Simulation summary

compound, system, functional, remark, result
Li + Te system (two neutral atoms in free space), "lowest-energy state found, classical scattering from the repulsive branch, as a function of c.m. collision energy", scalar-relativistic ωB97M-V, not checked against measurements, transport cross section at 100 eV 2.27 Å²; transport cross section at 300 eV 1.20 Å²; transport cross section at 1000 eV 0.502 Å²; transport cross section at 3000 eV 0.200 Å²
an isolated pair of neutral Cl and Zn atoms, "lowest electronic state found, classical scattering by the repulsive part of the potential, by centre-of-mass energy", scalar-relativistic PBE0, not checked against measurements, transport cross section at 100 eV 3.19 Å²; transport cross section at 300 eV 1.87 Å²; transport cross section at 1000 eV 0.985 Å²; transport cross section at 3000 eV 0.470 Å²
Ne + Fe system (two neutral atoms in free space), "lowest-energy state found, classical scattering from the repulsive branch, as a function of c.m. collision energy", scalar-relativistic Hartree-Fock, not checked against measurements, transport cross section at 100 eV 2.64 Å²; transport cross section at 300 eV 1.41 Å²; transport cross section at 1000 eV 0.661 Å²; transport cross section at 3000 eV 0.302 Å²
Ga + Tc system (two neutral atoms in free space), "lowest-energy state found, classical scattering from the repulsive branch, as a function of c.m. collision energy", scalar-relativistic CCSD(T), not checked against measurements, transport cross section at 100 eV 4.25 Å²; transport cross section at 300 eV 2.64 Å²; transport cross section at 1000 eV 1.44 Å²; transport cross section at 3000 eV 0.785 Å²
Be + W system (two neutral atoms in free space), "lowest-energy state found, classical scattering from the repulsive branch, as a function of c.m. collision energy", scalar-relativistic Hartree-Fock, not checked against measurements, transport cross section at 100 eV 2.41 Å²; transport cross section at 300 eV 1.34 Å²; transport cross section at 1000 eV 0.623 Å²; transport cross section at 3000 eV 0.274 Å²
Cu + Ge system (two neutral atoms in free space), "lowest-energy state found, classical scattering from the repulsive branch, as a function of c.m. collision energy", scalar-relativistic MP2, not checked against measurements, transport cross section at 100 eV 3.56 Å²; transport cross section at 300 eV 2.30 Å²; transport cross section at 1000 eV 1.25 Å²
an isolated pair of neutral Te and Hf atoms, "lowest electronic state found, classical scattering by the repulsive part of the potential, by centre-of-mass energy", scalar-relativistic PBE0, not checked against measurements, transport cross section at 100 eV 5.73 Å²; transport cross section at 300 eV 3.66 Å²; transport cross section at 1000 eV 2.07 Å²; transport cross section at 3000 eV 1.16 Å²
Al + Ta system (two neutral atoms in free space), "lowest-energy state found, classical scattering from the repulsive branch, as a function of c.m. collision energy", scalar-relativistic LDA, not checked against measurements, transport cross section at 100 eV 3.85 Å²; transport cross section at 300 eV 2.32 Å²; transport cross section at 1000 eV 1.18 Å²; transport cross section at 3000 eV 0.601 Å²
N + Pd system (two neutral atoms in free space), "lowest-energy state found, classical scattering from the repulsive branch, as a function of c.m. collision energy", scalar-relativistic LDA, not checked against measurements, transport cross section at 100 eV 2.43 Å²; transport cross section at 300 eV 1.50 Å²; transport cross section at 1000 eV 0.769 Å²; transport cross section at 3000 eV 0.345 Å²
an isolated pair of neutral Ga and Lu atoms, "lowest electronic state found, classical scattering by the repulsive part of the potential, by centre-of-mass energy", scalar-relativistic ωB97M-V, not checked against measurements, transport cross section at 100 eV 4.48 Å²; transport cross section at 300 eV 2.83 Å²; transport cross section at 1000 eV 1.61 Å²; transport cross section at 3000 eV 0.906 Å²
Ne + La system (two neutral atoms in free space), "lowest-energy state found, classical scattering from the repulsive branch, as a function of c.m. collision energy", scalar-relativistic ωB97M-V, not checked against measurements, transport cross section at 100 eV 3.50 Å²; transport cross section at 300 eV 2.09 Å²; transport cross section at 1000 eV 1.06 Å²; transport cross section at 3000 eV 0.497 Å²
Sr + Ir system (two neutral atoms in free space), "lowest-energy state found, classical scattering from the repulsive branch, as a function of c.m. collision energy", scalar-relativistic PBE0, not checked against measurements, transport cross section at 100 eV 4.88 Å²; transport cross section at 300 eV 3.27 Å²; transport cross section at 1000 eV 1.91 Å²; transport cross section at 3000 eV 1.05 Å²
Ne + Ba system (two neutral atoms in free space), "lowest-energy state found, classical scattering from the repulsive branch, as a function of c.m. collision energy", scalar-relativistic MP2, not checked against measurements, transport cross section at 100 eV 3.60 Å²; transport cross section at 300 eV 2.14 Å²; transport cross section at 1000 eV 1.07 Å²
Mg + Tl system (two neutral atoms in free space), "lowest-energy state found, classical scattering from the repulsive branch, as a function of c.m. collision energy", scalar-relativistic LDA, not checked against measurements, transport cross section at 100 eV 4.04 Å²; transport cross section at 300 eV 2.46 Å²; transport cross section at 1000 eV 1.26 Å²; transport cross section at 3000 eV 0.628 Å²
Ba + Pt system (two neutral atoms in free space), "lowest-energy state found, classical scattering from the repulsive branch, as a function of c.m. collision energy", scalar-relativistic MP2, not checked against measurements, transport cross section at 100 eV 5.63 Å²; transport cross section at 300 eV 3.84 Å²
O + Se system (two neutral atoms in free space), "lowest-energy state found, classical scattering from the repulsive branch, as a function of c.m. collision energy", scalar-relativistic LDA, not checked against measurements, transport cross section at 100 eV 2.46 Å²; transport cross section at 300 eV 1.49 Å²; transport cross section at 1000 eV 0.697 Å²; transport cross section at 3000 eV 0.312 Å²
Mn + Au system (two neutral atoms in free space), "lowest-energy state found, classical scattering from the repulsive branch, as a function of c.m. collision energy", scalar-relativistic ωB97M-V, not checked against measurements, transport cross section at 100 eV 4.43 Å²; transport cross section at 300 eV 2.79 Å²; transport cross section at 1000 eV 1.59 Å²; transport cross section at 3000 eV 0.881 Å²
an isolated pair of neutral V and La atoms, "lowest electronic state found, classical scattering by the repulsive part of the potential, by centre-of-mass energy", scalar-relativistic r2SCAN, not checked against measurements, transport cross section at 100 eV 4.31 Å²; transport cross section at 300 eV 2.73 Å²; transport cross section at 1000 eV 1.47 Å²; transport cross section at 3000 eV 0.772 Å²
Sn + Sb system (two neutral atoms in free space), "lowest-energy state found, classical scattering from the repulsive branch, as a function of c.m. collision energy", scalar-relativistic Hartree-Fock, not checked against measurements, transport cross section at 100 eV 5.62 Å²; transport cross section at 300 eV 3.67 Å²; transport cross section at 1000 eV 2.09 Å²; transport cross section at 3000 eV 1.12 Å²
an isolated pair of neutral P and W atoms, "lowest electronic state found, classical scattering by the repulsive part of the potential, by centre-of-mass energy", scalar-relativistic CCSD(T), "not checked against measurements; less sure, as one determinant describes the pair poorly", transport cross section at 100 eV 4.00 Å²; transport cross section at 300 eV 2.47 Å²; transport cross section at 1000 eV 1.29 Å²
Se + Cd system (two neutral atoms in free space), "lowest-energy state found, classical scattering from the repulsive branch, as a function of c.m. collision energy", scalar-relativistic ωB97M-V, not checked against measurements, transport cross section at 100 eV 4.58 Å²; transport cross section at 300 eV 2.97 Å²; transport cross section at 1000 eV 1.67 Å²; transport cross section at 3000 eV 0.870 Å²
Mg + Zr system (two neutral atoms in free space), "lowest-energy state found, classical scattering from the repulsive branch, as a function of c.m. collision energy", scalar-relativistic LDA, not checked against measurements, transport cross section at 100 eV 3.67 Å²; transport cross section at 300 eV 2.02 Å²; transport cross section at 1000 eV 0.987 Å²; transport cross section at 3000 eV 0.460 Å²
Sc + Ga system (two neutral atoms in free space), "lowest-energy state found, classical scattering from the repulsive branch, as a function of c.m. collision energy", scalar-relativistic r2SCAN, not checked against measurements, transport cross section at 100 eV 3.63 Å²; transport cross section at 300 eV 2.12 Å²; transport cross section at 1000 eV 1.07 Å²; transport cross section at 3000 eV 0.544 Å²
Br + Sn system (two neutral atoms in free space), "lowest-energy state found, classical scattering from the repulsive branch, as a function of c.m. collision energy", scalar-relativistic ωB97M-V, not checked against measurements, transport cross section at 100 eV 4.98 Å²; transport cross section at 300 eV 3.13 Å²; transport cross section at 1000 eV 1.75 Å²; transport cross section at 3000 eV 0.912 Å²